First-principles data

Task: estimate the r2SCAN result for K2Pt(NO2)4Br2 in P21/c.
Answer: Br quadrupolar coupling constant C_Q (absolute value) 446 MHz and position of the highest-frequency peak in the bromine NQR spectrum 223 MHz

Task: estimate the r2SCAN result for tetragonal ordered Ta0.5Nb0.5Mn in No. 123.
Answer: Nb quadrupolar coupling constant C_Q (absolute value) 5.63 MHz, position of the highest-frequency peak in the niobium NQR spectrum 0.939 MHz, V_zz(Mn) 0.58 ×10²¹ V/m², quadrupole asymmetry parameter for manganese 0.94, Mn quadrupolar coupling constant C_Q (absolute value) 4.64 MHz and position of the highest-frequency peak in the manganese NQR spectrum 1.24 MHz

Task: estimate the r2SCAN+rVV10 result for monoclinic Cs2MgCd2Se4 in No. 12.
Answer: Mg quadrupolar coupling constant C_Q (absolute value) 12.9 MHz, position of the highest-frequency peak in the magnesium NQR spectrum 3.85 MHz, V_zz(Cd) -6.08 ×10²¹ V/m² and quadrupole asymmetry parameter for cadmium 0.65

Task: estimate the r2SCAN result for tetragonal TbNiBC in No. 129.
Answer: B quadrupolar coupling constant C_Q (absolute value) 1.60 MHz, position of the highest-frequency peak in the boron NQR spectrum 0.801 MHz, V_zz(C) -1.78 ×10²¹ V/m² and quadrupole asymmetry parameter for carbon 0.00

Task: estimate the r2SCAN result for monoclinic Na2Sc2TiSe6 in No. 12.
Answer: Sc quadrupolar coupling constant C_Q (absolute value) 2.14 MHz, position of the highest-frequency peak in the scandium NQR spectrum 0.418 MHz, V_zz(Ti) -0.93 ×10²¹ V/m², quadrupole asymmetry parameter for titanium 0.64, Ti quadrupolar coupling constant C_Q (absolute value) 5.54 MHz and position of the highest-frequency peak in the titanium NQR spectrum 1.14 MHz

Task: estimate the r2SCAN result for tetragonal TiPdCd in No. 129.
Answer: Pd quadrupolar coupling constant C_Q (absolute value) 100 MHz and position of the highest-frequency peak in the palladium NQR spectrum 30.0 MHz

Task: estimate the r2SCAN result for orthorhombic SrAg2AlSi in No. 44.
Answer: Al quadrupolar coupling constant C_Q (absolute value) 5.07 MHz, position of the highest-frequency peak in the aluminum NQR spectrum 1.40 MHz, V_zz(Si) 1.25 ×10²¹ V/m² and quadrupole asymmetry parameter for silicon 0.43

Q: What does r2SCAN+rVV10 give for trigonal BaAg3Sb2 in No. 164?
A: The Sb quadrupolar coupling constant C_Q (absolute value) is 60.5 MHz and the position of the highest-frequency peak in the antimony NQR spectrum is 18.2 MHz.